{"compound": "Sr2Ir5Si4", "space_group": "Fmmm", "method": "r2SCAN", "real permittivity ε′ at 633 nm": -1.7, "imaginary part of the dielectric function at 633 nm": 13}
{"compound": "Sr3Mn2CmO8", "space_group": "Amm2", "method": "r2SCAN+U", "magnitude of the spin contribution to the manganese magnetic moment in the presence of SOC [Bohr magnetons]": 3.06, "Cm spin moment magnitude (with SOC) [Bohr magnetons]": 6.25, "total spin magnetic moment with spin-orbit coupling [μB per formula unit]": 0.16}
{"compound": "Y4Mg5In", "space_group": "C2/m", "method": "r2SCAN", "bulk modulus (K) [GPa]": 45.9}
{"compound": "CaAuZn", "space_group": "Pnma", "method": "r2SCAN", "intraband plasma frequency [eV]": 4.91, "root mean square (RMS) electron velocity on the Fermi surface [×10⁵ m/s]": 6.17, "ρλ [×10⁻¹⁶ Ω m²]": 13.6, "lowest plasma frequency ωp [eV]": 4.35, "ħω_p (max) [eV]": 5.73, "resistivity–mean free path product along the best axis [×10⁻¹⁶ Ω m²]": 10.6}
{"compound": "MnH2Cl4", "space_group": "C2/m", "method": "r2SCAN+U+rVV10", "hole effective mass along the b axis [m_e]": 0.61}
{"compound": "Sr3Ru2Ge7", "space_group": "Cmmm", "method": "r2SCAN", "calculated energy gap [eV]": 0.00}
{"compound": "SrMg2Au2In", "space_group": "P-3m1", "method": "r2SCAN", "intraband plasma frequency [eV]": 4.98, "root mean square (RMS) electron velocity on the Fermi surface [×10⁵ m/s]": 7.86, "ρλ [×10⁻¹⁶ Ω m²]": 17.0, "lowest plasma frequency ωp [eV]": 3.37, "ħω_p (max) [eV]": 5.62, "resistivity–mean free path product along the best axis [×10⁻¹⁶ Ω m²]": 14.4}
{"compound": "LaGa2Al", "space_group": "Cmcm", "method": "r2SCAN", "N(EF) [per eV per atom]": 0.29}
{"compound": "PdPtZnIn", "space_group": "F-43m", "method": "r2SCAN", "indium 5s occupation number per atom": 1.2, "EF-referenced center of mass of the occupied In 5s partial DOS [eV]": -6.91, "indium 5p occupation number per atom": 2.5, "EF-referenced center of mass of the occupied In 5p partial DOS [eV]": -4.10}
{"compound": "C6H8N2O4S", "space_group": "P21/m", "method": "r2SCAN+SOC", "valence-band spin splitting [meV]": 0.00, "k-linear spin-splitting coefficient of the valence band [eV Å]": 0.00, "magnitude of the conduction-band spin splitting [meV]": 0.00, "conduction-band spin-splitting coefficient α [eV Å]": 0.00}
{"compound": "C14H28CoNa2O20", "space_group": "P-1", "method": "r2SCAN+U+rVV10", "energy above hull (E_hull) [meV atom⁻¹]": 73, "crystallographic density Dx [g/cm3]": 1.85}
{"compound": "AcIBr2", "space_group": "Cmcm", "method": "r2SCAN+rVV10 shifted to the HSE06 gap", "long-wavelength index of refraction": 2.10, "high-frequency dielectric constant ε∞": 4.42, "index of refraction at 589 nm": 2.17, "birefringence Δn at long wavelengths": 0.060, "refractive-index anisotropy at 589 nm": 0.068, "Abbe coefficient": 25}
{"compound": "ZrTi5Ga3", "space_group": "P63/mcm", "method": "r2SCAN", "Zr-4d N(EF) per eV per Zr atom": 0.90, "Ti-3d N(EF) per eV per Ti atom": 1.03, "Ga-4s N(EF) per eV per Ga atom": 0.016, "Ga-4p N(EF) per eV per Ga atom": 0.15}
{"compound": "Ba2Pd4GaSn", "space_group": "P-3m1", "method": "r2SCAN", "rigidity modulus [GPa]": 20.9, "tensile modulus [GPa]": 56.1, "Poisson ratio": 0.34, "crystallographic density Dx [g/cm3]": 7.39, "bulk modulus (K) [GPa]": 57.3, "universal elastic anisotropy index": 1.2}
{"compound": "Y2Pd4AlSn3", "space_group": "P-4m2", "method": "r2SCAN", "reflectance (λ = 450 nm) [%]": 40, "reflectance (λ = 550 nm) [%]": 43, "reflectance (λ = 633 nm) [%]": 56, "reflectance (λ = 650 nm) [%]": 57}
{"compound": "La6SiN4", "space_group": "Cmcm", "method": "r2SCAN", "bulk modulus B [GPa]": 87}